Calculated properties

Formula; Symmetry; Case; Theory; Remark; Equilibrium activation energy of diffusion as an interstitial, from its most stable site (Ta-rich) [eV]; Equilibrium activation energy of diffusion as an interstitial, from its most stable site (N-rich) [eV]
TaN; P6̄2m, no. 189; Ti solute, rich limits from the elemental reference phases or the onset of spontaneous vacancy formation, neglecting secondary compound phases; DFT (r2SCAN); "not checked against measurements; may not be converged with the cell's size; this route is in doubt"; 11.03; 13.73